Simulation summary

the CH3OH* → CH3O* + H* step on an Ru(10-15) slab with 2.4 Me-amd per nm² already adsorbed (1.69 nm² cell, Me-amd: N,N'-dimethylacetamidinate) was studied in harmonic transition-state theory on RPBE//rev-vdW-DF2 (remark: the reactant is unbound in this method, so this means little), where its 200 °C forward rate constant, log10(k/s⁻¹) equals 7.5, its 300 °C forward rate constant, log10(k/s⁻¹) equals 8.4 and its 400 °C forward rate constant, log10(k/s⁻¹) equals 9.1.
the reaction Mo((CH3)3CN)2Cl2* → Mo((CH3)3CN)Cl2* + (CH3)3CN* on Mo(110) precovered with 5.7 CH3 per nm² (1.75 nm² cell) was studied in harmonic transition-state theory on RPBE//rev-vdW-DF2 (remark: a ligand has nearly left the adsorbed molecule; the barrier may be too high, as the path starts above the reactants' lowest state; may be too fast, as any rise to the separated fragments isn't counted; the reactant is unbound in this method, so this means little), where its 200 °C forward rate constant, log10(k/s⁻¹) equals -4.5, its 300 °C forward rate constant, log10(k/s⁻¹) equals -1.7 and its 400 °C forward rate constant, log10(k/s⁻¹) equals 0.3.
Within harmonic transition-state theory on rev-vdW-DF2, the reaction Rh(EtCp)(chd)* → Rh(cyclo[CH2CHCHCHCHCH])(EtCp)* + H* on Rh(111) precovered with 10.2 H per nm² (1.57 nm² cell, chd: 1,3-cyclohexadiene) (remark: this method missed its lab check on clean surfaces' barriers; may be too fast, as any rise to the separated fragments isn't counted) is found to have a 200 °C forward rate constant, log10(k/s⁻¹) of 6.7, a 300 °C forward rate constant, log10(k/s⁻¹) of 7.8 and a 400 °C forward rate constant, log10(k/s⁻¹) of 8.6.
Within harmonic transition-state theory on r²SCAN+rVV10//rev-vdW-DF2, the reaction Ir(CH2CHCH2)(CO)3* → Ir(CH2CHCH2)(CO)2* + CO* on Ir(211) precovered with 7.7 O per nm² (1.82 nm² cell) (remark: the same calculation in rev-vdW-DF2 missed its lab check on clean surfaces' barriers; an adsorbed state may be short-lived; it may split as it lands; may be too fast, as any rise to the separated fragments isn't counted) is found to have a 200 °C forward rate constant, log10(k/s⁻¹) of 13.0, a 300 °C forward rate constant, log10(k/s⁻¹) of 13.1 and a 400 °C forward rate constant, log10(k/s⁻¹) of 13.1.